formula, space group, case, method, remark, result
monoclinic HfO2, P21/c, "As on Hf's site, net spin 1 μB at charge 0 and 0 μB at charge -1", HISS, "one charge is never the lowest (negative U); the host also self-traps holes; such barriers missed their lab check, and real ones can be far lower", classical hole capture barrier at charge -1 from the configuration coordinate diagram 0.52 eV; Marcus barrier for hole capture in charge state -1 0.23 eV
GaN, -, "N on the Ga site, net spin 1 μB at charge +1 and 0 μB at charge 0", DD-r²SCAN, "such barriers missed their lab check, and real ones can be far lower", "electron capture barrier Eb (classical, CCD, initial charge state q = +1) 0.58 eV; Eb (Marcus), electron capture, q = +1 0.31 eV; Marcus barrier for hole capture in charge state 0 0.72 eV"